Computed values

## SnGe3Te4 (space group Pm), H_i^0, 32-atom cell, from the pure elements
DFT-HSE06 results
remark: doubtful: it includes the strain energy of another functional's geometry
ΔE_f: 1.17 eV